1. trigonal TaHf5C4N2 (space group #164), neutral nitrogen vacancy, 36-atom cell, chemical potentials of the pure elements: r2SCAN meta-GGA (remark: doubtful) E_form 3.32 eV
2. tetragonal ordered Mg0.5Zn0.5O (space group #113), neutral oxygen vacancy (next to 1 Mg and 3 Zn), 32-atom cell, chemical potentials of the pure elements: DFT (PBEsol) E_form 4.27 eV
3. Ti3Al (space group P63/mmc), neutral Al vacancy, 24-atom cell, Al-rich: r2SCAN meta-GGA E_form 4.18 eV
4. Ca2CoNi3P4 (space group P-4m2), neutral Ca vacancy, 40-atom cell, from the pure elements: r2SCAN meta-GGA E_form 3.57 eV
5. monoclinic Pt2MgSi2 (space group #12), neutral carbon in an interstitial position, 30-atom cell, chemical potentials of the pure elements: MACE-MPA-0 (machine-learned potential) E_form 2.47 eV
6. monoclinic ordered In0.6Ga0.4N (space group #8), neutral nitrogen self-interstitial, 30-atom cell, chemical potentials of the pure elements: DFT (PBEsol) E_form 2.90 eV
7. trigonal FeTi3S6 (space group #163), neutral titanium self-interstitial, 40-atom cell, chemical potentials of the pure elements: MACE-MPA-0 (machine-learned potential) E_form -1.89 eV
8. HgGaAlS3Se (space group P1), neutral H interstitial, 35-atom cell, from the pure elements: r2SCAN meta-GGA E_form 1.54 eV
9. orthorhombic In3Ir5 (space group #65), neutral indium vacancy (next to 4 In and 8 Ir), 32-atom simulation cell, In-rich chemical potentials: r2SCAN meta-GGA E_form 2.29 eV
10. ScMnFeB2 (space group I-4m2), neutral Mn-on-Sc antisite, 25-atom cell, from the pure elements: PET-OMat-S (machine-learned potential) E_form 1.95 eV
11. tetragonal Ag2Mg6Ba (space group #123), neutral silver vacancy, 36-atom cell, chemical potentials of the pure elements: SevenNet-0 (machine-learned potential) E_form 0.72 eV
12. tetragonal Al4InAu3Ca2 (space group #115), neutral gold vacancy (4-fold site), 30-atom cell, chemical potentials of the pure elements: r2SCAN meta-GGA E_form 1.84 eV
13. tetragonal Mo2WNbSi8 (space group #139), neutral silicon vacancy (next to 1 Mo, 2 Nb, 5 Si and 2 W), 24-atom cell, chemical potentials of the pure elements: WC (remark: doubtful: it includes the strain energy of another functional's geometry) E_form 3.17 eV
14. LaCu4In (space group F-43m), neutral La vacancy, 24-atom cell, from the pure elements: mBEEF (remark: doubtful: it includes the strain energy of another functional's geometry) E_form 2.28 eV
15. monoclinic MoTa6C7 (space group #12), neutral carbon vacancy (site 3 of 4), 42-atom cell, chemical potentials of the pure elements: PET-OMat-S (machine-learned potential) E_form 0.00 eV
16. tetragonal Pd12Sc3Mg (space group #123), neutral palladium vacancy (site 5 of 5), 32-atom cell, chemical potentials of the pure elements: PET-OMat-S (machine-learned potential) E_form 1.36 eV